| crystal | space group | case | method | shear modulus (VRH average) [GPa] | E_VRH [GPa] | C11 [GPa] | C12 [GPa] | C13 [GPa] | C33 [GPa] |
|---|---|---|---|---|---|---|---|---|---|
| Mg2LuSbO6 | R3 | on the lattice of Mg2ScSbO6 | SevenNet-0 (machine-learned potential) | 78.79 | 205.2 | 285.2 | 134.2 | 118.3 | 247.2 |